Computed values

threefold-coordinated Ge atom with one dangling bond and three Ge neighbours, near the interface between Al2O3 and Ge(001), 0.3 Å beneath the top (001) surface of Ge in contact with Al2O3, interface 1
functional: HISS
remark: one site in one model; shallow levels aren't counted; includes a wider rearrangement of the stack
stable charge q for E_V ≤ E_F ≤ E_C of Ge: 1 e

Ge dangling bond (backed by three Ge) with added H near the interface of GeO2 on Ge(001) (model 2), depth in Ge = 0.0 Å, relative to interface 2
functional: r2SCAN meta-GGA
remark: one site in one model; shallow levels aren't counted; a lower structure may be missing
stable charge q for E_V ≤ E_F ≤ E_C of Ge: 0.00 e

trivalent germanium center (three Ge-Ge back bonds) plus added fluorine near the (001) Ge/HfO2 boundary, depth 0.6 Å in the Ge, lower (001) face against HfO2, interface 2
functional: HSE06 hybrid DFT
remark: one site in one model; shallow levels aren't counted; a lower structure may be missing; the passivant also bonds to other atoms
stable charge q for E_V ≤ E_F ≤ E_C of Ge: 0.00 e